First-principles data

formula	space group	case	functional	remark	result	measured
HfZn	P4/nmm	-	MACE-MPA-0 (machine-learned potential)	-	minimum optical phonon frequency ω<sub>min</sub> at the Γ point (imaginary modes negative) 89.49 cm-1	-
PdNi<sub>2</sub>AgSn<sub>2</sub>	Cmmm, no. 65	(100) biaxial strain, ε = +1.6%	HSE06	-	minimum optical phonon frequency ω<sub>min</sub> at the Γ point (imaginary modes negative) 15.07 cm-1	-
In<sub>5</sub>P<sub>2</sub>As<sub>2</sub>Sb	Cm, no. 8	uniaxially strained by +0.8% along [100]	PBEsol	-	minimum optical phonon frequency ω<sub>min</sub> at the Γ point (imaginary modes negative) 38.77 cm-1	-
NiSi	P4/nmm, no. 129	-	SevenNet-l3i5 (machine-learned potential)	-	minimum optical phonon frequency ω<sub>min</sub> at the Γ point (imaginary modes negative) 169.5 cm-1	-
Sr<sub>2</sub>MgLi	P4mm, no. 99	-	PBEsol	-	minimum optical phonon frequency ω<sub>min</sub> at the Γ point (imaginary modes negative) 63.47 cm-1; phonon-induced electrical resistivity parallel to the basal plane at room temperature 17.11 uOhm cm; 300 K lattice-scattering resistivity along c 20.98 uOhm cm; λ<sub>e</sub>-ph 0.169; 300 K electron mean free path 14.85 nm	-
2H-SiC	P63mc	+2.4% biaxial strain in the (11-20) plane, other dimensions held	PBEsol	-	minimum optical phonon frequency ω<sub>min</sub> at the Γ point (imaginary modes negative) 252.8 cm-1; mean electronic dielectric constant ε<sub>∞</sub> 7.304; n<sub>∞</sub> (orientational average) 2.703	unstrained SiC (2H, P63mc): electronic permittivity 6.51 (in the basal plane), refractive index 2.6686 (at 500 nm)
ZrS<sub>3</sub>	P2<sub>1</sub>/m, no. 11	uniaxially strained by +2.25% along [100], zero transverse strain	GFN1-xTB (tight binding)	doubtful: it relaxed to a cell whose proportions differ from the given one's by over 8%	minimum optical phonon frequency ω<sub>min</sub> at the Γ point (imaginary modes negative) 76.62 cm-1	-
BaCoNiSb<sub>2</sub>	I-4m2, no. 119	-	SevenNet-0 (machine-learned potential)	-	minimum optical phonon frequency ω<sub>min</sub> at the Γ point (imaginary modes negative) -38.28 cm-1	-
Hf<sub>5</sub>ZrGa<sub>2</sub>N<sub>2</sub>	Amm2, no. 38	-	PET-MAD-S 1.6 (machine-learned potential)	-	minimum optical phonon frequency ω<sub>min</sub> at the Γ point (imaginary modes negative) 76.74 cm-1	-
SbS	P-3m1	-	LDA	doubtful: it relaxed to a cell whose proportions differ from the given one's by over 8%	minimum optical phonon frequency ω<sub>min</sub> at the Γ point (imaginary modes negative) 31.44 cm-1	-
MgRuSn<sub>2</sub>O<sub>6</sub>	C2/m, no. 12	-	MACE-MPA-0 (machine-learned potential)	-	minimum optical phonon frequency ω<sub>min</sub> at the Γ point (imaginary modes negative) -135.0 cm-1	-
Au<sub>7</sub>Co	Fm-3m, no. 225	-	HSE06	not the ground state	minimum optical phonon frequency ω<sub>min</sub> at the Γ point (imaginary modes negative) 46.65 cm-1	-
Ti<sub>3</sub>NiPd<sub>2</sub>Ge<sub>3</sub>	Amm2, no. 38	uniaxially strained by +3% along [100]	PBEsol	-	minimum optical phonon frequency ω<sub>min</sub> at the Γ point (imaginary modes negative) 86.20 cm-1	-
Sr<sub>2</sub>NiZnN	P4/mmm, no. 123	-	MACE-MPA-0 (machine-learned potential)	-	minimum optical phonon frequency ω<sub>min</sub> at the Γ point (imaginary modes negative) 43.38 cm-1	-
TaO	R-3m, no. 166	-	AM05	-	minimum optical phonon frequency ω<sub>min</sub> at the Γ point (imaginary modes negative) 171.4 cm-1	-
GeSiC<sub>2</sub>	R3m, no. 160	-	PBEsol	-	minimum optical phonon frequency ω<sub>min</sub> at the Γ point (imaginary modes negative) 163.2 cm-1; lattice thermal conductivity at room temperature, averaged over x, y and z 188.1 W m-1 K-1; κ<sub>ph</sub>(300 K) perpendicular to the c axis 216.2 W m-1 K-1; c-axis phonon thermal conductivity κ<sub>ph</sub> at room temperature 131.9 W m-1 K-1; orientation-averaged phonon thermal conductivity at room temperature for isotopically pure material 241.4 W m-1 K-1	-
ZrFe<sub>4</sub>Pd	F-43m, no. 216	-	HSE06	-	minimum optical phonon frequency ω<sub>min</sub> at the Γ point (imaginary modes negative) 96.60 cm-1	-
V6Mo	R-3	-	PBEsol	-	minimum optical phonon frequency ω<sub>min</sub> at the Γ point (imaginary modes negative) 160.9 cm-1	-
hexagonal CdTe	-	+4.5% [11-20]/[1-100] shear strain	AM05	-	minimum optical phonon frequency ω<sub>min</sub> at the Γ point (imaginary modes negative) 28.76 cm-1	-
InGa<sub>4</sub>As<sub>2</sub>Sb<sub>3</sub>	Imm2, no. 44	-	MACE-MPA-0+D3(BJ) (machine-learned potential)	-	minimum optical phonon frequency ω<sub>min</sub> at the Γ point (imaginary modes negative) 41.07 cm-1	-
Rh4Sn3Pb5	P-43m	+2.4% uniaxial strain along [110]	r²SCAN	-	minimum optical phonon frequency ω<sub>min</sub> at the Γ point (imaginary modes negative) 42.61 cm-1	-
NbVAu<sub>2</sub>	P4/mmm, no. 123	(110) biaxial strain, ε = +0.75%	PET-OMat-S (machine-learned potential)	-	minimum optical phonon frequency ω<sub>min</sub> at the Γ point (imaginary modes negative) 63.23 cm-1	-
layered LiNbO<sub>2</sub>	-	(10-10) biaxial strain, ε = -2%	PET-OMat-S+D3(BJ) (machine-learned potential)	-	minimum optical phonon frequency ω<sub>min</sub> at the Γ point (imaginary modes negative) 73.81 cm-1	-
MoTaS2Se2	P-6m2	-	rVV10	-	minimum optical phonon frequency ω<sub>min</sub> at the Γ point (imaginary modes negative) 20.70 cm-1	-
In<sub>3</sub>Al<sub>2</sub>As<sub>5</sub>	R3m, no. 160	2 GPa	SevenNet-l3i5+D3(BJ) (machine-learned potential)	-	minimum optical phonon frequency ω<sub>min</sub> at the Γ point (imaginary modes negative) 30.70 cm-1	-
RbScO<sub>2</sub>	P6<sub>3</sub>/mmc, no. 194	3 GPa	PBEsol	-	minimum optical phonon frequency ω<sub>min</sub> at the Γ point (imaginary modes negative) 74.87 cm-1; mean electronic dielectric constant ε<sub>∞</sub> 4.154; n<sub>∞</sub> (orientational average) 2.038; signed birefringence (n<sub>ε</sub> − n<sub>ω</sub>) -0.124	-
CaAg<sub>2</sub>Sn	Fm-3m, no. 225	-	PBEsol	-	minimum optical phonon frequency ω<sub>min</sub> at the Γ point (imaginary modes negative) 78.56 cm-1	-
alpha-GeTe	-	uniaxially strained by -1% along [1-100]	MACE-MPA-0 (machine-learned potential)	-	minimum optical phonon frequency ω<sub>min</sub> at the Γ point (imaginary modes negative) 108.4 cm-1	-
WO3	Pbcn	at 12 GPa	HSE06	-	minimum optical phonon frequency ω<sub>min</sub> at the Γ point (imaginary modes negative) -101.7 cm-1	-
MnFeZn<sub>4</sub>	P4/mmm, no. 123	-	SevenNet-l3i5 (machine-learned potential)	-	minimum optical phonon frequency ω<sub>min</sub> at the Γ point (imaginary modes negative) 24.39 cm-1	-
HfZr<sub>2</sub>S<sub>2</sub>Se<sub>4</sub>	P3m1, no. 156	(0001) biaxial strain, ε = +1.5%	PET-OMAD-S+D3(BJ) (machine-learned potential)	-	minimum optical phonon frequency ω<sub>min</sub> at the Γ point (imaginary modes negative) 30.21 cm-1	-
BaTiF<sub>6</sub>	Fm-3m, no. 225	-	LDA	-	minimum optical phonon frequency ω<sub>min</sub> at the Γ point (imaginary modes negative) -40.25 cm-1	-